monoclinic Ti₃VB₄ (titanium vanadium boride) (Pm) by PET-OMat-S (machine-learned potential) -> cell volume per atom 10.3 Å³ per atom
BaCaHfZrO6 (Pmmm), at 3 GPa by DFT-PBEsol -> d_max from Hf to its first coordination shell 2.050 angstrom, volumetric change -1.683 %